Calculations on Li₂TaNbO₆ [Fm-3m] with HSE06@PBE yield a computed minimum direct band gap of 3.840 eV. With revPBE+D3(BJ), we obtain for In₂Ga₂S₃Se [P3m1] ((0001) biaxial strain, ε∥ = +1.5%, ε⊥ = 0) a computed minimum direct band gap of 0.722 eV. Calculations on SiGe [Cm] (+3% biaxial strain in the (001) plane, other dimensions held) with PBE (remark: doubtful: the gap is so narrow that the bands may be crossed or inverted) yield a computed minimum direct band gap of 0.291 eV. Calculations on Sn3Si3N8 [Pm] with PBEsol yield a computed minimum direct band gap of 1.434 eV. With HSE06, we obtain for CdZnO2 [P-4m2] (-2.4% biaxial strain in the (001) plane) a computed minimum direct band gap of 1.406 eV. With PBEsol, we obtain for Ge₂SiN₄ [Cc] a computed minimum direct band gap of 2.655 eV. With PBE0@PBE, we obtain for an isolated sheet of CdCl₂ a computed minimum direct band gap of 6.171 eV. Calculations on BaCaTi₂O₆ [P4/mmm] (uniaxially strained by +1% along [110], zero transverse strain) with r²SCAN yield a computed minimum direct band gap of 2.439 eV.